Computed values

Q: What does LAK on r2SCAN geometries give for a Zn atom (bonded to 4 O at 1.90 to 2.11 Å) in amorphous InGaZnO4 (cooled at 3 K/ps) (defect-free, quenched sample 6) (remark: such values missed their lab check; a learned potential made the glass)?
A: The ⁶⁷Zn quadrupole coupling constant (C_Q) is 25.6 MHz.

Q: What does ωB97M-V/C-PCM//B3LYP-D4 give for Si-Br bond cleavage in Si(SiH3)3-Br (cluster model of halogen-etched Si) by aqueous HF2⁻ (no added explicit water, 1 mol L⁻¹ etchant, associative reaction path) (remark: this method missed its lab check; with so few waters the separated reactants lie too high, so the etchant seems too reactive)?
A: The free energy of the adduct intermediate relative to the isolated reactants at 25 °C is -41.8 kJ mol⁻¹ and the free energy of the product complex with respect to the isolated reactants at 25 °C is -50.5 kJ mol⁻¹.

Task: estimate the r2SCAN+rVV10 result for the band of the C-C stretch of CH3 bonded to C (the highest in wavenumber of 3 such; 2 modes per cell) at the reacting site after the step Cu(acac)2 → Cu(acac)* + acac* on bare Ru(0001) (1.0 nm² cell) (remark: such values missed their lab check in r2SCAN+rVV10; the product may have lower forms).
Answer: harmonic freq. (intensity-weighted avg.) 1216 cm-1

Q: What does ωB97M-V/C-PCM//B3LYP-D4 give for F⁻ attack on a Ti(OH)2F-OTi(OH)3 cluster representing TiO2 with Ti–O bond rupture in aqueous medium (+3 explicit H₂O, c(etchant) = 1 mol/L, metal first coordinates the entering group, alternative to the most favorable path found) (remark: this method missed its lab check; the metal has fewer neighbors than in many solids, so may react far more easily than its film; the metal may hold too few waters; ωB97M-V's barriers on metals are below measured ones; forms with a further bridge, which can be much lower, were left out)?
A: The largest free energy barrier at 25 °C measured from the reactants or any preceding minimum is 52.8 kJ mol⁻¹.

Q: What does r2SCAN+rVV10 give for a polar orthorhombic Hf0.5Zr0.5O2(111) thin film (space group Pca2_1) with platinum (111) top and bottom electrodes shorted together (6 cation planes thick, ordered alloy, fcc Pt strained to fit the film, abrupt single-domain model, polarization counted from cubic fluorite, with 1/2 N added for each outermost cation at its top interface, polarized toward the top interface) (remark: not checked against measurements)?
A: The avg. out-of-plane polar cation–anion offset (bulk) is 0.17 angstrom.

Task: estimate the r²SCAN result for an In atom (bonded to 6 O; to 5 O without the defect; 3.92 Å from the defect) at an O vacancy (charge 0; the missing O was bonded to 4 In; nearest metals In at 1.9 Å, In at 2.2 Å, In at 2.3 Å, In at 2.7 Å and In at 3.9 Å) in a-In–Ga–Zn–O with cation ratio In:Ga:Zn = 4:1:1 (remark: such values missed their lab check, which had only other elements; a learned potential made the glass; the sign means little, as η is near 1).
Answer: ¹¹⁵In C_Q -203 MHz and electric-field-gradient (EFG) asymmetry η 0.90

Task: estimate the rev-vdW-DF2 result for the band of the O-C stretch of CH3 bonded to O (the 3rd highest in wavenumber of 3 such; one mode per cell) at the reacting site before the step O-Hf(OMe)3* + H2S → O-Hf(OMe)2(SH)* + MeOH (earlier: Hf(OMe)4 monomer binds at O-H and loses OMe as MeOH) on α-cristobalite SiO2(101) surface with 4.9 single silanol groups per nm² (cell area 1.6 nm²).
Answer: mean internuclear distance r of the bonds taking part in the stretch 1.431 angstrom

Q: What does ωB97M-V//r2SCAN+rVV10 give for the reaction Ge2H6(g) + H* → GeH3* + GeH4(g) (exchange with a surface group; the molecule's Ge atom gives one of its own H atoms to the leaving group, and takes the surface's) at a surface Sn atom next to Ge on H-terminated Ge(001)-(2×1) (2.56 nm² surface cell) (remark: not checked against measurements)?
A: The adsorption energy before reaction (negative if bound) is -0.47 eV and the energy change from the separated reactants to the separated products, at the energetically preferred site found is -0.38 eV.

Task: estimate the HSE result for a magnesium–nitrogen defect pair (MgZr–NO) in m-O2Zr (minimum-energy configuration at every charge state) (remark: a charge isn't stable at this strain; not checked against measurements).
Answer: change in defect formation energy at -2% biaxial strain in the (001) plane for charge state +1, with the Fermi level at the VBM 154 meV

Q: What does r²SCAN give for an O atom (bonded to 2 Ga and 1 Zn; 2.62 Å from the defect) at an O vacancy holding one H (charge -1; as H on metal; the missing O was bonded to 2 Ga and 2 Zn; nearest metals Ga at 1.8 Å, Zn at 2.1 Å, Zn at 2.1 Å, Ga at 2.4 Å and Ga at 3.3 Å) in a-GaZnO (Ga:Zn = 2:1) (remark: such values missed their lab check; a learned potential made the glass; metals trap two of the electrons; includes a lasting rearrangement of the glass)?
A: The ¹⁷O quadrupolar coupling constant C_Q is 4.84 MHz and the electric-field-gradient (EFG) asymmetry η is 0.20.

Q: What does r2SCAN+rVV10 give for diamond(100)-(2×1), with one H on each dimer atom, after replacing 1.0 H per nm² by Br (1.01 nm² cell) (remark: this method missed its lab check on level shifts)?
A: The highest occupied energy level in the top half of the slab with respect to vacuum is -4.86 eV and the lowest unoccupied eigenvalue of the upper half of the slab, aligned to the vacuum level is -1.06 eV.

Q: What does HSE06 on r2SCAN geometries give for an O atom (bonded to 1 Ga and 2 Zn; 2.86 Å from the defect) at an O vacancy holding one H (charge +1; as H on metal; the missing O was bonded to 2 In and 2 Zn; nearest metals Zn at 2.0 Å, In at 2.1 Å, In at 2.4 Å, Zn at 2.5 Å and Zn at 3.5 Å) in amorphous In-Ga-Zn oxide (In:Ga:Zn = 2:1:3) (remark: such values missed their lab check; a learned potential made the glass)?
A: The ¹⁷O quadrupolar coupling constant C_Q is 4.70 MHz.